{"formula": "gaseous CrF3", "xc": "PBE0-D3(BJ)", "E(BS doublet) − E(quartet) [kJ mol⁻¹]": 76.3}
{"formula": "gaseous TaF2", "xc": "r2SCAN-D4//PBE0-D3(BJ)", "remark": "a ground state's spin is unsure", "E(BS doublet) − E(quartet) [kJ mol⁻¹]": 12.3}
{"formula": "gaseous Co(nacnac)2", "case": "nacnac: N,N'-dimethyl-2,4-pentanediiminato", "xc": "ωB97M-V//PBE0-D3(BJ)", "E(BS doublet) − E(quartet) [kJ mol⁻¹]": 59.9}
{"formula": "gaseous MoI3", "xc": "r2SCAN-D4//PBE0-D3(BJ)", "energy of the broken-symmetry doublet relative to the quartet [kJ/mol]": 53.1}
{"formula": "gaseous VCp2", "xc": "PBE0-D3(BJ)", "E(BS doublet) − E(quartet) [kJ mol⁻¹]": 69.2}
{"formula": "gaseous TaI2", "xc": "PBE0-D3(BJ)", "remark": "a ground state's spin is unsure", "E(BS doublet) − E(quartet) [kJ mol⁻¹]": 29.6}
{"formula": "gaseous Mo(thd)3", "case": "thd: 2,2,6,6-tetramethyl-3,5-heptanedionato", "xc": "r2SCAN-D4//PBE0-D3(BJ)", "E(BS doublet) − E(quartet) [kJ mol⁻¹]": 64.5}
{"formula": "gaseous Ti(OH)", "xc": "PBE0-D3(BJ)", "remark": "a ground state's spin is unsure", "E(BS doublet) − E(quartet) [kJ mol⁻¹]": 31.0}
{"formula": "gaseous MoOF", "xc": "ωB97M-V//PBE0-D3(BJ)", "energy of the broken-symmetry doublet relative to the quartet [kJ/mol]": 40.6}
{"formula": "gaseous MoOBr", "xc": "PBE0-D3(BJ)", "energy of the broken-symmetry doublet relative to the quartet [kJ/mol]": 47.4}
{"formula": "gaseous RhF2", "xc": "ωB97M-V//PBE0-D3(BJ)", "E(BS doublet) − E(quartet) [kJ mol⁻¹]": 46.7}
{"formula": "gaseous CoCl2(NCMe)", "case": "NCMe: acetonitrile", "xc": "ωB97M-V//PBE0-D3(BJ)", "E(BS doublet) − E(quartet) [kJ mol⁻¹]": 84.0}